NbBi2O6 (space group Pbca), at 20 GPa by r2SCAN meta-GGA => longest distance from Bi to its first shell of neighbours 2.625 Å, change in volume -15.62 %
PbBiFeTiO₆ (space group Imm2), +1% (001) biaxial strain by r2SCAN meta-GGA => longest distance from Bi to its first shell of neighbours 2.278 Å, strain normal to the (001) plane -1.905 %
TiBi₂S₆ (space group Fdd2), +0.75% (001) biaxial strain by DFT (PBE) => longest distance from Bi to its first shell of neighbours 2.716 Å, strain normal to the (001) plane -0.216 %
Bi3SbTe6 (space group Cm), -1% biaxial strain in the (100) plane by PBE+D3(BJ) => longest distance from Bi to its first shell of neighbours 3.235 Å, strain normal to the (100) plane 1.078 %